CoSc2S4 in Fd-3m by r2SCAN meta-GGA → net magnetization 0.00 μB per atom
Hf3S5 in P-1 by r2SCAN+rVV10 → density 7.04 g/cc, energy relative to competing phases -3 meV per atom, energy of cohesion 6.23 eV per atom, DOS(EF) 0.27 per eV per atom
LaCo4Al in Cmmm by r2SCAN with spin-orbit coupling in second variation → r2SCAN m_orb at the site with the largest local moment 0.078 Bohr magnetons
NaFe4In2SbO12 in R3 by r2SCAN+U → rigidity modulus 78 GPa, Young modulus 205 GPa
Pa2SbTe in P6_3/mmc by r2SCAN+rVV10 → theoretical band gap 0.00 eV
TiNbNi2 in R3m by r2SCAN meta-GGA → net magnetization 0.12 μB per atom
L10 NiPd, (201) surface plane by DFT (PBEsol) → E_vac − EF 4.93 eV
CsFeTi2O6 in Immm by r2SCAN+U+rVV10 → density 4.34 g/cc, energy relative to competing phases 10 meV per atom
Ba2ReO3N in I4mm by r2SCAN meta-GGA → maximum on-site magnetic moment 0.63 Bohr magnetons, Js 0.00 T, abs((N_↑ − N_↓)/(N_↑ + N_↓)) at EF 0.00 %
Zr15N16 in Im-3m by r2SCAN meta-GGA → density 6.92 g/cc, energy relative to competing phases 18 meV per atom, energy of cohesion 7.13 eV per atom, DOS(EF) 0.31 per eV per atom
MnPd4H in Amm2, (111) surface by r2SCAN meta-GGA → specific surface energy 1.55 J m-2
MgZr(BO3)2 in C2/c by HSE06 hybrid DFT → theoretical direct gap Eg^dir 5.69 eV
TaCo6Zn in Fm-3m, (110) surface plane by r2SCAN meta-GGA → specific surface energy 2.49 J m-2
BaCo2NbN3 in Cm by r2SCAN meta-GGA → ΔEf -0.66 eV per atom
TaSbO5 in Cc, spin-restricted by r2SCAN+rVV10 → atomic volume 11.6 Å³/atom
Ag2TaSbO6 in C2/c, (110) surface plane by r2SCAN meta-GGA → specific surface energy 0.81 J m-2
beta-Fe2O(PO4) by r2SCANh → ΔEf -2.12 eV per atom
CuFeGaRhO5 in P3m1 by r2SCAN+U+rVV10 → theoretical direct gap Eg^dir 0.53 eV
CoNi6Ga in P4/mmm, (114) surface plane by r2SCAN meta-GGA → specific surface energy 1.99 J m-2
Li4Cd2InVS8 in P2 by derived from DFT (r2SCAN) → band gap of the r2SCAN starting point for G0W0 1.37 eV
TiW2O6 in Pnnm by r2SCAN+U → maximum on-site magnetic moment 0.86 Bohr magnetons, Js 0.00 T, energy advantage of parallel spin alignment over the best alternative arrangement -40 meV per magnetic atom
Y2IrGe2 in C2/m by r2SCAN meta-GGA → rigidity modulus 58 GPa, Young modulus 148 GPa
Ti2Pt3Ag in Pmc21 by r2SCAN meta-GGA → density 13.83 g/cc, energy relative to competing phases 67 meV per atom, energy of cohesion 5.66 eV per atom, DOS(EF) 0.39 per eV per atom
Nb2SeS2 in P21/c by optB88-vdW → net magnetization 0.00 μB per atom
HfTiO4 (hafnium titanate) in I4_1/a by r2SCAN meta-GGA → net magnetization 0.00 μB per atom
Mg2TaO4 in P1 by r2SCAN meta-GGA → theoretical band gap 0.71 eV
CrHf3N5 in P-1 by r2SCAN meta-GGA → maximum on-site magnetic moment 2.39 Bohr magnetons, Js 0.00 T, energy advantage of parallel spin alignment over the best alternative arrangement -33 meV per magnetic atom
brunogeierite (iron(II) orthogermanate) by r2SCAN+U → ΔEf -1.72 eV per atom
In2AlTe3 in C2/m, light: sun, lifetime: 1, gap: HSE06, bands: semilocal by a photovoltaic cell's simulation (drift-diffusion, with HSE06's gap and AMSET on r2SCAN's bands) → photovoltaic efficiency η in sunlight 13.9 %, PV cell open circuit voltage under solar irradiation 0.72 V, short-circuit responsivity under the solar spectrum 255 mA/W, fill factor under solar illumination 76 %
BiPtTiO6 in C2 by HSE06+D3 → atomic volume 11.3 Å³/atom
MoGeBi in Ama2 by r2SCAN+rVV10 → atomic volume 21.5 Å³/atom
La3Ti4N8 in I4/mmm by r2SCAN meta-GGA → atomic volume 13.5 Å³/atom